- B₄Fe₂Mo (space group Immm, #71), biaxially strained by +1% in the (001) plane: DFT (PBEsol) magnetic moment 0.19 μ_B/atom
- Mn₂ScZn₄ (space group I4/mmm, #139): DFT (PBEsol) (remark: not the ground state) magnetic moment 0.74 μ_B/atom